DFT results

At the PBE+D3(BJ) level, NbWTe₄ [Pmn2₁] (+2.4% equibiaxial strain in (100)) shows an electronic density of states near the Fermi level (within about 0.4 eV) of 0.402 states/eV per atom and a mean in-plane stress σ∥ (positive = tensile) of 2.463 GPa.
According to DFT-PBEsol, Ge₃SSe₂ [I4/mmm] has an enthalpy of formation of -0.24 eV atom⁻¹.